Calculated properties

Task: estimate the harmonic transition-state theory on rev-vdW-DF2 result for CH2OH(ads) → HCHO(ads) + H(ads) on RhAl(110) with mixed Al/Rh termination (remark: this method missed its lab check on barriers).
Answer: decadic logarithm of the forward rate coefficient in s⁻¹ at 200 °C 9.4, decadic logarithm of the forward rate coefficient in s⁻¹ at 300 °C 9.9, decadic logarithm of the forward rate coefficient in s⁻¹ at 400 °C 10.4 and lg(k_rev/s⁻¹) at 300 °C, site-normalised, unit coverages 5.8

Task: estimate the ωB97M-V//ωB97X-D3(BJ) result for gaseous Pt(C2H4)(CO)2 (name: dicarbonyl(ethylene)platinum) (remark: not checked against measurements).
Answer: ionization energy without geometry relaxation 9.13 eV, adiabatic IP 8.30 eV, electron affinity at the fixed neutral geometry 0.15 eV, AEA 0.30 eV and vertical detachment energy of the anion 0.36 eV

Q: What does RPBE-D3//r2SCAN+rVV10 give for benzotriazole adsorbed on amorphous SiO2 with 4.1 F per nm² (undissociated, 0.69 molecules/nm²) (remark: not checked against measurements; one small patch, and a learned potential made the glass; the surface is metastable, as it has a lower form)?
A: The adsorption energy (negative if bound) is -0.71 eV.

Task: estimate the HSE06 (partly with r2SCAN force constants) + T-matrix and Boltzmann transport result for a niobium substitutional on indium in ZnInGaO4 (indium gallium zinc oxide) in #160 (ordered model, q = +2, n_def = 1×10²⁰ cm⁻³, without phonon-carrier scattering) (remark: the same calculation in r2SCAN missed its lab check on dopants that give free carriers; the change in the bonds probably reaches beyond the atoms calculated; the real, disordered material conducts heat much less well).
Answer: mean phonon-defect scattering rate τ⁻¹ at 0.5 THz from the mass perturbation VM alone 0.00052 ns⁻¹, mean phonon-defect scattering rate τ⁻¹ at 1 THz from the mass perturbation VM alone 0.0082 ns⁻¹, mean phonon-defect scattering rate τ⁻¹ at 1.5 THz from the mass perturbation VM alone 0.046 ns⁻¹, mean phonon-defect scattering rate τ⁻¹ at 2 THz from the mass perturbation VM alone 0.14 ns⁻¹, mean phonon-defect scattering rate τ⁻¹ at 3 THz from the mass perturbation VM alone 11 ns⁻¹ and mean phonon-defect scattering rate τ⁻¹ at 4 THz from the mass perturbation VM alone 3.3 ns⁻¹

Q: What does ωB97M-V//ωB97X-D3(BJ) give for the gas-phase dissociation HfCpBr⁻ → HfCp + Br⁻ (remark: not checked against measurements)?
A: The energy change on dissociation at 0 K is 2.17 eV.

Q: What does rev-vdW-DF2 give for SiH2F2/Mo(111) (remark: some starts fell apart, so it may be short-lived)?
A: The ΔE_ZPE upon adsorption is -0.07 eV, the net atoms-in-molecules (AIM) charge of the adsorbate is -0.80 e, the adsorption-induced work function change at a coverage of one adsorbate per 1.2 nm² is 0.53 eV and the highest-frequency harmonic mode of the adsorbate is 1441 cm-1.

Q: What does r2SCAN-D4/SMD//B3LYP-D4 give for Si–N bond cleavage in Si(NH2)3-NH2 (silicon nitride cluster model) via acid hydrolysis with aqueous H3O⁺ (3 added explicit waters, c(etchant) = 1 mol/L, along the associative path) (remark: this method missed its lab check; the change with temperature is unreliable; ωB97M-V's Si-N barriers are far below those from measured etch rates)?
A: The lg(k/s⁻¹) per bond from Eyring theory at 80 °C and c(etchant) = 1 mol/L is 6.9 and the lg(k/s⁻¹) per bond from Eyring theory at 160 °C and c(etchant) = 1 mol/L is 8.3.

Task: estimate the GGA-PBEsol result for barium-doped HfO2, monoclinic P21/c polymorph, 3.12% cation-site substitution, 1.56% of O sites vacant as compensation (zero pressure, one Hf31BaO63 SQS) (remark: not checked against measurements).
Answer: relative energy (polar Pca2_1 phase = 0) -44.2 meV per formula unit

Q: What does RPBE//rev-vdW-DF2 give for Al(CH3)2 adsorbed on Ru(10-11) (remark: the same calculation in rev-vdW-DF2 missed its lab check; some starts fell apart, so it may be short-lived)?
A: The formation energy relative to Al(s), CH4(g) and H2(g) is 0.08 eV.

Q: What does HSE06 on r2SCAN+rVV10 geometries give for Co-doped polar orthorhombic ZrO2 (Pca2₁) with Co on 6.25% of cation sites and charge-compensating vacancies on 3.12% of O sites (stress-free cell, one SQS of composition Zr30Co2O62, uniform +P to -P reversal, polar ↔ spacer layers)?
A: The calculated Eg (at the transition state) is 4.22 eV.

Q: What does HSE06 ΔSCF on r2SCAN+rVV10 geometries give for a Sn atom (bonded to 4 F, and to 2 O of the surface) of intact adsorbed SnF4 on (0001)-oriented α-Al2O3 with its surface hydroxylated to 15.3 bridging OH per nm² (adsorbed at an areal density of 0.73/nm²) (remark: its lab check passed, but had no case like this; its calibration, in a metal, may not carry over; at best metastable, as a reacted form is lower; a bond of the surface opens)?
A: The EB(Sn 3d5/2) (adsorbate-free surface E_vac = 0, calibrated to one experimental line) is 491.36 eV.

Q: What does r2SCAN+rVV10 give for (Zn, Sn)-codoped w-AlN with Zn on 25% and Sn on 25% of cation sites (zero pressure, one Al24Zn12Sn12N48 SQS)?
A: The longitudinal acoustic velocity along c (open circuit) is 8.08 km/s.

Task: estimate the r2SCAN with HSE06 band edges result for an iron substitutional on titanium in tetragonal lead titanate in #99 (remark: this method missed its lab check on levels).
Answer: ZPL energy for hole capture by the -2 charge state 2.39 eV, Franck-Condon shift dFC for capture of a hole by a center of charge -2 0.36 eV, avg. phonon energy (h⁺ capture at q = -2) 71 meV, lower bound on the Huang–Rhys factor S for hole capture in charge state -2 5.1, classical hole capture barrier (q = -2) 2.87 eV and emission bandwidth at room temperature for hole capture by a center of charge -2 0.40 eV

Task: estimate the r2SCAN+rVV10 result for polar orthorhombic (Pca21) ZrO2 with Ca on 3.12% of the cation sites and compensating vacancies on 1.56% of the O sites (clamped to the polar phase's (001) plane at -2% biaxial strain, in its own lowest orientation, one quasi-random Zr31CaO63 cell).
Answer: effective coordination number of calcium 5.9, mean bond length around Ca 2.298 Å, effective coordination number of zirconium 6.6, mean bond length around Zr 2.141 Å, effective coordination number of oxygen 3.4 and mean bond length around O 2.142 Å

Task: estimate the optB88-vdW//rev-vdW-DF2 result for Magnéli phase Ti6O11 (remark: not checked against measurements; has imaginary modes; open d shells are described poorly without a U).
Answer: ΔEf -3.28 eV per atom
Experimentally, Ti6O11 (P-1) has a formation enthalpy of -5248.1 kJ/mol (298 K).

Task: estimate the r2SCAN+rVV10//rev-vdW-DF2 result for the reaction 2 Ni(dmap)2(g) + 2 SiHCl3(g) → Ni2Si(s) + 4 CH3N(CH3)CH2C(CH3)O(g) + SiCl4(g) + 2 H2(g) + 2 HCl(g) (dmap: 1-dimethylamino-2-propoxide) (remark: this method missed its lab check, putting depositions too far uphill).
Answer: ΔE_elec of reaction 2.75 eV, Gibbs reaction energy at 200 °C, all gases at 1 bar each -2.28 eV, Gibbs reaction energy at 300 °C, all gases at 1 bar each -3.19 eV and Gibbs reaction energy at 400 °C, all gases at 1 bar each -4.09 eV

Task: estimate the r2SCAN meta-GGA result for an O atom (bonded to 1 In, 1 Ga and 2 Zn; 2.50 Å from the defect) at an O vacancy holding one H (charge +1; as H on metal; the missing O was bonded to 2 In, 1 Ga and 1 Zn; nearest metals In at 2.0 Å, In at 2.2 Å, Zn at 2.5 Å, Ga at 2.8 Å and Zn at 3.6 Å) in amorphous oxide with a metal composition of In:Ga:Zn = 5:1:3 (remark: not checked against measurements; a learned potential made the glass; the structure isn't a minimum in HSE06; without the cell's charged background, about 0.2 eV higher per unit of positive charge; with the core hole its sign may differ).
Answer: initial-state oxygen 1s core-electron binding energy minus its mean value in the film without defects 0.68 eV and ΔEB(O 1s, initial state) with respect to the same site in the defect-free cell 0.40 eV

Task: estimate the PBE0-D3(BJ)/SMD//B3LYP-D4 result for the aqueous cleavage of the Sn-O bond of Sn(OH)3-OSn(OH)2CH3 (a cluster model of a tin-oxo resist) by HF2⁻ (1 M etchant, 3 extra explicit solvent waters, competing path to the lowest found, bond from metal to incoming group forms first) (remark: this method missed its lab check; the metal has fewer neighbors than in many solids, so may react far more easily than its film; the metal may hold too few waters; ωB97M-V's barriers on metals are below measured ones; forms with a further bridge, which can be much lower, were left out).
Answer: Gibbs free energy of activation ΔG‡ at 25 °C for the greatest climb from the reactants or any previously reached minimum 52.8 kJ/mol

Task: estimate the ωB97M-V//ωB97X-D3(BJ) result for the O⁻ + MoO(OH)⁺ ion-pair channel of gas-phase MoO2(OH) under electron impact (remark: not checked against measurements; unsure, as CCSD(T) disagrees).
Answer: Eth (thermochemical, 0 K) 12.54 eV

Task: estimate the B3LYP-D4/C-PCM with no outer waters result for the [Fe(C2H3O3)(H2O)4]2+ cation in aqueous media (octahedral, sextet, ligand bound by 1 alcohol O and 1 carboxyl O, protonated at carboxyl O; ligand, in any protonation state: glycolate).
Answer: internuclear distance between the most positively charged H and the O bonded to it 0.973 Å, E_ZPE 407.7 kJ/mol and co-ordination number of the iron centre 6

Q: What does rev-vdW-DF2 on r2SCAN+rVV10 geometries give for the reaction Si-O + H2O → Si-OH + H-O of one molecule with one Si-O bond in fluorinated silicate glass (SiOF) containing 7 at.% F (Si36F8O68 cell) (single site selected for low ETS, d(Si–O) = 1.62 Å, θ(Si–O–Si) = 135°, attacked Si bonded to 1 F + 3 O, leaving O to 2 Si) (remark: barely checked against measurements; the glass is a bond-switching model; probably about 0.2 eV too low, to judge by coupled cluster on molecules)?
A: The transition state energy ETS (referenced to the free gas and pristine glass) is 0.66 eV and the ΔE‡ relative to the molecule's lowest minimum beside the bond is 0.99 eV.

Q: What does PBEsol on rescaled r2SCAN geometries give for an excess oxygen atom in a-Ru72B28 (mean over cells, most stable site half filled in equilibrium with ideal triplet O2 gas) (remark: not checked against measurements; a learned potential made the glass)?
A: The common logarithm of the gas pressure p (bar) at 25 °C is -10.5, the common logarithm of the gas pressure p (bar) at 100 °C is -6.4 and the common logarithm of the gas pressure p (bar) at 400 °C is 0.7.

Task: estimate the RPBE//r2SCAN+rVV10 result for the reaction Cl(g) → Cl(surface) on Cu(110) + 1.4 Cl/nm² (adsorbed on the bare surface) (cell area 0.72 nm²) (remark: r2SCAN+rVV10 missed its lab check).
Answer: mean energy change of the reaction on going from zero to this coverage -3.13 eV

Q: What does ωB97M-V//ωB97X-D3(BJ) give for the gas-phase dissociative electron attachment e⁻ + RuCp(allyl)(CO) → RuCp(CO) + allyl⁻ (remark: not checked against measurements)?
A: The Eth (thermochemical, 0 K) is 3.08 eV.